First-principles data

* Al10MgO16 (space group R3m): r2SCAN κ_L along the highest-κ direction at 300 K (r2SCAN, BTE) 26.06 W m-1 K-1
* ullmannite-type PdSbSe: PBEsol bulk modulus B_0 101 GPa
* BaCa2As2O8 (space group R-3): HSE06 net spin moment 0.00 μB per atom
* Ca3Pd2Ga2 (space group Pbcm), (210) surface: r2SCAN workfunction 3.00 eV